DFT results

ordered InP$_{0.375}$As$_{0.625}$ (space group R3m), neutral oxygen interstitial defect, 48-site supercell, all Δμ = 0 relative to the elemental phases / r2SCAN meta-GGA / defect formation enthalpy ΔH$_f$: -1.53 eV
Cs$_2$KMoCl$_6$ (space group Fm-3m) / PBEsol+DMFT / largest local d moment surviving at long times in the paramagnet: 2.828 Bohr magnetons / max. instantaneous d moment: 3.010 Bohr magnetons
Co3Pt5 (space group P4/mmm) / MEAM (force field) / bulk elastic modulus: 242 GPa
hexagonal ZnIn2S4 (space group P-3m1), Hg substituting for In (6-fold site), 1 in 12 / r2SCAN+rVV10 (remark: doubtful: the moment doesn't fit the electron count, so bands are partly filled on this k-mesh) / total spin magnetic moment of the cell: 0.559 Bohr magnetons / largest local magnetic moment (spin contribution): 0.080 Bohr magnetons
SrBiSe$_2$F, germanium incorporated on the bismuth sublattice in a sheet, sublattice concentration 1/4 / r2SCAN meta-GGA (remark: doubtful) / work function: 5.33 eV
BaPd$_2$Sn$_2$(100) slab (space group P4/nmm), 9.5 Å thick film / HISS+SOC / D(E) averaged from about 0.2 eV below to about 0.2 eV above E$_F$: 0.455 states/eV per atom
wollastonite-type calcium metagermanate, copper incorporated on the germanium sublattice (site 2 of 3), sublattice concentration 1/6 / HSE06 hybrid DFT / substitution energy: 7.03 eV
L12 VRh$_3$(111) slab, 6.5 Å thick film / r2SCAN+D3(BJ) / work function: 5.13 eV
La$_2$CoAlO$_6$(11-20) slab (space group R-3), 10.7 Å thick film / BLYP / CBM depth below vacuum: 4.26 eV
SrAlGaS$_4$ (space group I222) / SCAN / mean atomic volume: 23.6 Å3/atom
Ca$_3$SbBr$_3$ (space group Pm-3m) / r2SCAN meta-GGA / onset of the high-absorption region (α ≥ 10/μm): 2.486 eV / reflectivity at 589 nm: 20.13 % / n at 589 nm: 2.611 / n at 193 nm: 2.075 / optical extinction coefficient at a wavelength of 193 nm: 0.827
CaAu$_2$GeS$_2$Se$_2$ (space group C2), silicon incorporated on the germanium sublattice, sublattice concentration 1/4 / vdW-DF2 / computed max. energy gap near E$_F$: 1.099 eV / computed gap between the highest occupied and lowest unoccupied levels: 1.099 eV
NbSeTe (space group R3m), 2D slab, 3 layers thick / r2SCAN+D3(BJ) / mean distance to the closest neighbouring atom: 2.664 Å / distance between the outermost atomic planes: 16.76 Å / average spacing between adjacent layers: 6.644 Å
Pt$_6$Ga$_8$Si (space group R-3) / HSE06 hybrid DFT (remark: doubtful: it includes the strain energy of another functional's geometry) / E$_{form}$: -0.73 eV/atom
ScAgSe$_2$ (space group P-42$_1$m), neutral vacant scandium site, 32-site supercell, all Δμ = 0 relative to the elemental phases / DFT (PBEsol) / defect formation enthalpy ΔH$_f$: 5.78 eV
Sc$_7$Hf$_2$ (space group P-31m), neutral hydrogen interstitial defect, 27-atom host supercell, Sc-rich regime / r2SCAN meta-GGA / defect formation enthalpy ΔH$_f$: -0.86 eV
Hf$_4$NiSi (space group P4/mcc) / HSE06 hybrid DFT (remark: doubtful: it includes the strain energy of another functional's geometry) / E$_{form}$: -0.50 eV/atom
ZrIrAs (space group P31m), neutral vacant arsenic site (next to 6 Ir and 3 Zr), supercell size: 27 atoms / HSE06 hybrid DFT / D(E) averaged from about 0.4 eV below to about 0.4 eV above E$_F$: 0.289 states/eV per atom
Pt$_2$Al$_3$ (space group P-3m1), gallium incorporated on the aluminum sublattice (6-fold site), sublattice concentration 1/27 / r2SCAN meta-GGA / substitution energy: 0.77 eV
HfFeGe (space group P4/nmm), neutral antisite iron on the germanium sublattice, supercell size: 24 atoms / HSE06 hybrid DFT / D(E) averaged from about 0.4 eV below to about 0.4 eV above E$_F$: 0.418 states/eV per atom / degree of spin polarisation around E$_F$: -29.24 % / total spin magnetic moment of the cell: 21.81 Bohr magnetons / largest local magnetic moment (spin contribution): 2.914 Bohr magnetons
Nb$_2$WSi$_2$(101) slab (space group P4/mbm), 9.3 Å thick film / rVV10 / D(E) averaged from about 0.2 eV below to about 0.2 eV above E$_F$: 0.656 states/eV per atom
ordered Sn$_{0.0625}$Ge$_{0.875}$Si$_{0.0625}$ (space group P3m1), neutral antisite silicon on the tin sublattice, 64-site supercell, all Δμ = 0 relative to the elemental phases / HSE06 hybrid DFT (remark: doubtful: it includes the strain energy of another functional's geometry) / defect formation enthalpy ΔH$_f$: -0.42 eV
Zr$_3$CoSi$_3$ (space group C2/m), tantalum incorporated on the zirconium sublattice (7-fold site), sublattice concentration 1/18 / r2SCAN meta-GGA / D(E) averaged from about 0.4 eV below to about 0.4 eV above E$_F$: 0.507 states/eV per atom
La$_8$P$_4$S$_3$ (space group C2/m) / HSEsol / computed E$_{gap}$: 0.00 eV
Sc$_4$Ir$_3$Ag(11-20) slab (space group R-3m), 9.1 Å thick film / DFT (PBEsol) / work function: 3.94 eV
Cs$_2$Sn$_2$O$_3$ (space group R-3m), neutral vacant oxygen site, 28-site supercell, all Δμ = 0 relative to the elemental phases / HSE06 hybrid DFT (remark: doubtful: it includes the strain energy of another functional's geometry) / defect formation enthalpy ΔH$_f$: 3.94 eV
ScAgCuIn (space group F-43m), Co substituting for Cu, 1 in 8 / BEEF-vdW (remark: doubtful) / total spin magnetic moment of the cell: 0.841 Bohr magnetons
gamma-gallium selenide, hafnium incorporated on the gallium sublattice (site 2 of 2), sublattice concentration 1/14 / PET-OMat-S+D3(BJ) (machine-learned potential) / substitution energy: 0.45 eV
Sc$_2$TiZn$_3$ (space group P4/mmm) / HSEsol / D(E) averaged from about 0.2 eV below to about 0.2 eV above E$_F$: 0.580 states/eV per atom
MgCd$_5$Te$_6$ (space group P-4m2), selenium incorporated on the tellurium sublattice (site 1 of 3), sublattice concentration 1/12 / r2SCAN+D4 / substitution energy: -0.33 eV
FePdNi(100) slab (space group I4mm), 6.5 Å thick film / DFT-LDA / D(E) averaged from about 0.2 eV below to about 0.2 eV above E$_F$: 1.028 states/eV per atom / degree of spin polarisation around E$_F$: -66.52 % / largest local magnetic moment (spin contribution): 2.916 Bohr magnetons
Ta$_3$Mo$_5$(100) slab (space group I4mm), 4.5 Å thick film / r2SCAN meta-GGA / mean distance to the closest neighbouring atom: 2.572 Å / separation of the film's two opposite outermost atomic planes: 2.411 Å / shortest nearest-neighbor distance: 2.533 Å